DFT results

Within r²SCAN+rVV10//rev-vdW-DF2, MoCl2 adsorbed on Mo(110) precovered with 5.3 C per nm² (1.12 nm² cell) (remark: the same calculation in rev-vdW-DF2 missed its lab check on clean surfaces; the surface itself rearranges; the layer has a lower arrangement that the search missed) is found to have a formation energy (against Mo(s), HCl(g) and H2(g)) of -3.23 eV and a change in adsorption energy from the clean surface (positive if weaker) of -0.14 eV.
fluorine interstitial (F_i) in amorphous Ga-Zn oxide with Ga:Zn = 1:5 (fluoride site at q = -1, bond lengths F–Ga 1.99 Å, F–Zn 2.05 and 2.27 Å, Fermi level at the CBM, relative to ½F<sub>2</sub>) was studied in HSE06 hybrid DFT (remark: a learned potential made the glass; not checked against measurements; one site in one model), where its formation energy (charge -1) equals -3.55 eV.